{"formula": "Mn₅FeCo₄(110) surface", "sg": "P4/mmm", "case": "7.9 Å slab", "xc": "optPBE-vdW", "density of states within about 0.2 eV of the Fermi level [states/eV per atom]": 1.495, "spin polarisation near the Fermi level [%]": 17.27, "largest spin moment on one atom [μB]": 3.266}
{"formula": "BaPtAl₂(001) surface", "sg": "Cmcm", "case": "7.3 Å slab", "xc": "HSE", "remark": "doubtful", "density of states within about 0.2 eV of the Fermi level [states/eV per atom]": 0.581}
{"formula": "YFe₄Sn₆(001) surface", "sg": "I-42m", "case": "9.4 Å slab", "xc": "BEEF-vdW", "density of states within about 0.2 eV of the Fermi level [states/eV per atom]": 0.748, "spin polarisation near the Fermi level [%]": -12.43, "largest spin moment on one atom [μB]": 2.387}
{"formula": "strontium mononitride(010) surface", "sg": "C2/m", "case": "9.3 Å slab", "xc": "optB88-vdW", "density of states within about 0.2 eV of the Fermi level [states/eV per atom]": 0.494}
{"formula": "Fe₂Ga₃(0001) surface", "sg": "P-3m1", "case": "14.6 Å slab", "xc": "GGA-PBEsol", "density of states within about 0.2 eV of the Fermi level [states/eV per atom]": 0.761, "spin polarisation near the Fermi level [%]": -48.37, "largest spin moment on one atom [μB]": 2.059}
{"formula": "V₄Au₂CN", "sg": "P-3m1", "xc": "HSE", "density of states within about 0.2 eV of the Fermi level [states/eV per atom]": 0.466}
{"formula": "Mo₂Ru₃Ni", "sg": "P-6m2", "xc": "r²SCAN", "density of states within about 0.2 eV of the Fermi level [states/eV per atom]": 0.969, "spin polarisation near the Fermi level [%]": -15.71, "largest spin moment on one atom [μB]": 0.663}
{"formula": "V₄Ru₄Ir₅(101) surface", "sg": "I4/m", "case": "10.5 Å slab", "xc": "r²SCAN+SOC", "density of states within about 0.2 eV of the Fermi level [states/eV per atom]": 0.930}